Within HSE06, the point defect V(W) (q = 0) (site 2 of 3) in W3MoSi2C6 (P3m1) (48-atom supercell) is found to have a density of states within about 0.4 eV of the Fermi energy of 0.307 states/eV per atom.

Within LDA, CrPdAgAu (Pmmm) is found to have a density of states within about 0.4 eV of the Fermi energy of 0.650 states/eV per atom, a spin polarisation near the Fermi level of 74.34 % and a largest local magnetic moment (spin contribution) of 3.584 μ_B.

The point defect Ti(Ga) in MnGaGe (P4/nmm) (1-in-8 replacement) was studied in PBEsol, where its density of states within about 0.4 eV of the Fermi energy equals 0.529 states/eV per atom, its spin polarisation near the Fermi level equals -36.92 %, its total magnetization of the cell equals 11.85 μ_B and its largest local magnetic moment (spin contribution) equals 1.998 μ_B.

Within r2SCAN, the point defect Li(Nb) in cubic perovskite BaNbO3 (1-in-8 replacement) (remark: doubtful) is found to have a density of states within about 0.4 eV of the Fermi energy of 0.205 states/eV per atom.

WRh3 (P63/mmc) was studied in PBEsol, where its density of states within about 0.4 eV of the Fermi energy equals 0.689 states/eV per atom.

Ba3ZrRu2O9 (P63/mmc) was studied in revTPSS, where its density of states within about 0.4 eV of the Fermi energy equals 0.467 states/eV per atom.

Within HSE06, the point defect Pb(Si) (site 5 of 5) in Sn3Si5C6Ge2 (P1) (1-in-10 replacement) (remark: doubtful: the cells may differ in a second way, such as a distortion that only some of them made, so their differences needn't come from the stated change) is found to have a density of states within about 0.4 eV of the Fermi energy of 0.080 states/eV per atom.

Within TM, Y5TeSe5 (C2/m) is found to have a density of states within about 0.4 eV of the Fermi energy of 0.356 states/eV per atom.

Within rev-vdW-DF2, a neutral Ru-on-Ti antisite (next to 1 Al, 8 Ru and 5 Ti) in Ti5Ru8Al3 (P2/m) (32-atom cell) is found to have a density of states within about 0.4 eV of the Fermi energy of 0.520 states/eV per atom.

Within optB86b-vdW, a neutral Ni interstitial in Ni2AgTe3 (P-3m1) (36-atom cell) is found to have a density of states within about 0.4 eV of the Fermi energy of 0.425 states/eV per atom.

Within r2SCAN, Cr2PtRh5 (P4/mmm) (distant dopant pair) is found to have a density of states within about 0.4 eV of the Fermi energy of 1.015 states/eV per atom, a spin polarisation near the Fermi level of 27.22 %, a total magnetization of the cell of 7.505 μ_B, a largest local magnetic moment (spin contribution) of 2.821 μ_B and an E_int of the pair (< 0 for attraction) of 0.032 eV.

La6TaO12 (R-3) was studied in rMS-RPBEl, where its density of states within about 0.4 eV of the Fermi energy equals 0.879 states/eV per atom.

Within optB88-vdW, La3Pd4Ga4 (Immm) is found to have a density of states within about 0.4 eV of the Fermi energy of 0.728 states/eV per atom.

The point defect Cu(Pd) in Ca5Pd2Ge (Fmmm) (1-in-8 replacement) was studied in r²SCAN+rVV10, where its density of states within about 0.4 eV of the Fermi energy equals 0.511 states/eV per atom.

Within HSE06, Ba2Pt6GaAs (R-3m) is found to have a density of states within about 0.4 eV of the Fermi energy of 0.304 states/eV per atom.

Within HSE06, the point defect Mn(Ag) (q = 0) in MnAgAl2 (P4/mmm) (32-atom supercell) is found to have a density of states within about 0.4 eV of the Fermi energy of 0.265 states/eV per atom, a spin polarisation near the Fermi level of -12.71 %, a total magnetization of the cell of 30.34 μ_B and a largest local magnetic moment (spin contribution) of 4.201 μ_B.